Calculated properties

With r2SCAN+rVV10, we obtain for trigonal Al$_{23}$O$_7$ [#156] a formation energy of -1.21 eV/atom.

Calculations on tetragonal TiTaNi$_6$ [#139] (no spin) with r²SCAN yield a formation energy of -0.39 eV/atom.

Calculations on monoclinic Lu$_4$TaC$_4$ [#12] with r²SCAN yield a formation energy of -0.56 eV/atom.

With optB86b-vdW, we obtain for orthorhombic GaOF [#62] a formation energy of -2.28 eV/atom.

With r²SCAN, we obtain for trigonal LiB$_3$N [#164] a formation energy of -0.44 eV/atom.

With r²SCAN, we obtain for cubic Zr$_{24}$Sn$_7$RuO$_{64}$ [#215] a formation energy of -3.20 eV/atom.

Calculations on cristobalite-type BPO$_4$ with r2SCAN+rVV10 yield a formation energy of -2.52 eV/atom.

With r²SCAN, we obtain for hexagonal TaNbN$_2$ [#187] a formation energy of -1.34 eV/atom.

Calculations on tetragonal Pd$_2$AuHg [#123] with r²SCAN yield a formation energy of -0.19 eV/atom.

Calculations on cubic Al$_2$Hf$_2$O$_7$ [#227] with r²SCAN yield a formation energy of -3.38 eV/atom.

Calculations on orthorhombic ZnHfTiO$_5$ [#51] with r²SCAN yield a formation energy of -3.02 eV/atom.

With HSE06+D3, we obtain for trigonal InGaSeS$_2$ [#164] a formation energy of -0.72 eV/atom.

With r2SCAN+U, we obtain for monoclinic ZnNi$_{12}$O$_6$(OH)$_8$F$_6$ [#12] a formation energy of -1.46 eV/atom.

Calculations on hexagonal Au$_{17}$Al$_{18}$S$_{36}$Br [#187] with B3LYP yield a formation energy of -0.92 eV/atom.

With r²SCAN, we obtain for tetragonal Ru$_2$TaO$_6$ [#136] a formation energy of -1.85 eV/atom.

With r²SCAN, we obtain for Cu2ZnO2 [P3121] a formation energy of -0.83 eV/atom.

With r²SCAN, we obtain for monoclinic Mg$_2$Au$_3$TaO$_6$ [#12] a formation energy of -1.93 eV/atom.

Calculations on rhombohedral Mg$_{11}$Mn$_6$Fe$_6$O$_{32}$ [#155] with r2SCAN+U yield a formation energy of -2.30 eV/atom.

As measured, Re2O7 (P212121) has a formation enthalpy of -1.434 eV/atom (298 K). With r²SCAN, we obtain for monoclinic Re$_2$O$_7$ [#11] a formation energy of -1.60 eV/atom.

Calculations on rhombohedral RbBiO$_3$ [#148] with r²SCAN yield a formation energy of -1.26 eV/atom.

With r2SCAN+rVV10, we obtain for cubic Sr$_3$PbTeSe$_3$ [#221] a formation energy of -1.83 eV/atom.

Calculations on cubic Ni$_6$Cu$_2$N [#225] with r²SCAN yield a formation energy of 0.01 eV/atom.

Calculations on tetragonal YScRh$_2$Te$_2$ [#115] with r2SCAN+rVV10 yield a formation energy of -1.21 eV/atom.

With r²SCAN, we obtain for hexagonal Ti$_2$Nb$_3$N$_6$ [#193] a formation energy of -1.52 eV/atom.

With r²SCAN, we obtain for LiCuP2S6 [P42/m] a formation energy of -0.49 eV/atom.

With LDA, we obtain for hexagonal SrNi$_3$Rh$_3$As$_4$ [#187] a formation energy of -0.57 eV/atom.

Calculations on monoclinic Ni$_3$Al$_4$O$_9$ [#8] with r²SCAN yield a formation energy of -2.48 eV/atom.

Calculations on rhombohedral Cs$_3$Sc$_4$Se$_8$ [#166] with r2SCAN+rVV10 yield a formation energy of -1.80 eV/atom.

With HSE06+D3, we obtain for orthorhombic K$_7$AsS$_2$ [#72] a formation energy of -0.92 eV/atom.

Calculations on monoclinic Sr$_2$C$_3$ [#12] with r2SCAN+rVV10 yield a formation energy of -0.20 eV/atom.

Calculations on pyrochlore Mn$_2$In$_2$O$_7$ with r2SCAN+U yield a formation energy of -1.91 eV/atom.

Calculations on rhombohedral CsLiSn$_2$ [#166] with r2SCAN+rVV10 yield a formation energy of -0.35 eV/atom.